Calculated properties

Aurivillius-phase strontium bismuth tantalum oxide [Cmc2₁, #36], Ga atom occupying a Bi lattice site by DD-RSH-CAM (remark: a further charge may be stable; a charge may not be stable) → maximum stable charge state, q_max 0.00 e
H-passivated Si(001)-2×1, reaction GeCl2(g) + H* → GeHCl2* (insertion in a surface bond) at a surface Ge atom next to Si, calculated in a cell of 2.36 square nanometers by transition-state theory on HSE06-D3(BJ)//r²SCAN+rVV10 (remark: not checked against measurements) → common logarithm of the rate coefficient in s⁻¹ for reaction from the adsorbed state at T = 800 °C 6.7, common logarithm of the rate coefficient in s⁻¹ for reaction from the adsorbed state at T = 1000 °C 7.6
Al3Sc [Pm-3m], free-standing 0.61 nm thick (100) film, 3 atomic layers, both faces Al-terminated, with 6 F atoms/nm² adsorbed in an ordered layer on the top face, 300 K, current along [011] by RPBE on rescaled r²SCAN geometries (remark: not checked against measurements) → ballistic conductance per unit width at E − E_F = -0.2 eV 4.37 G₀/nm, ballistic conductance per unit width at E − E_F = -0.1 eV 4.48 G₀/nm, ballistic conductance per unit width at E − E_F = +0.1 eV 5.41 G₀/nm, ballistic conductance per unit width at E − E_F = +0.2 eV 5.59 G₀/nm
Pt(111) (clean surface), reaction HfCl4 → HfCl3* + Cl* at a full inhibitor layer of trimethoxy(propyl)silane (bound by Si(nPr)(OMe)3 → SiC6H15O3* + ½ H2; 1.8 per nm²), cell footprint 1.67 nm² by r²SCAN+rVV10 → transition-state Bader charge of the reacting Pt atom 0.09 e, transition-state Bader charge of the reacting Hf atom 2.36 e, transition-state Bader charge of the reacting Cl atom -0.48 e